crystal & symmetry & theory & result \\
\hline
tetragonal AlCSnY$_{2}$ & P4/mmm & r²SCAN & DOS at E$_{F}$ with SOC 0.49 per eV per atom \\
monoclinic CuPt$_{2}$Si$_{4}$ & Cc & r²SCAN & DOS at E$_{F}$ with SOC 0.22 per eV per atom; binding energy per atom relative to free atoms (SOC included) 4.99 eV atom⁻¹ \\
monoclinic Au$_{8}$Sn$_{3}$ & C2/m & r²SCAN & DOS at E$_{F}$ with SOC 0.29 per eV per atom \\
cubic BiZr$_{7}$ & Fm-3m & r²SCAN & DOS at E$_{F}$ with SOC 1.28 per eV per atom \\
trigonal Bi$_{3}$SeTe$_{2}$ & P-3m1 & r2SCAN+rVV10 & DOS at E$_{F}$ with SOC 0.05 per eV per atom \\
orthorhombic CoLa$_{3}$Te & Pnma & r2SCAN+rVV10 & DOS at E$_{F}$ with SOC 0.42 per eV per atom \\
tetragonal Al$_{2}$Pt$_{9}$Sb & P4/mmm & r²SCAN & DOS at E$_{F}$ with SOC 0.43 per eV per atom \\
orthorhombic Ag$_{2}$PtY$_{5}$ & Pbam & r²SCAN & DOS at E$_{F}$ with SOC 0.92 per eV per atom \\
tetragonal AuIr$_{3}$Y$_{4}$ & P4/mmm & r²SCAN & DOS at E$_{F}$ with SOC 0.48 per eV per atom \\
YPt4 & Imma & r²SCAN & DOS at E$_{F}$ with SOC 0.67 per eV per atom; binding energy per atom relative to free atoms (SOC included) 5.73 eV atom⁻¹ \\
TaZn16 & Cmcm & r²SCAN & DOS at E$_{F}$ with SOC 0.20 per eV per atom; binding energy per atom relative to free atoms (SOC included) 1.86 eV atom⁻¹ \\
hexagonal Bi$_{2}$GaHf$_{3}$Zr$_{3}$ & P-62m & r²SCAN & DOS at E$_{F}$ with SOC 0.30 per eV per atom \\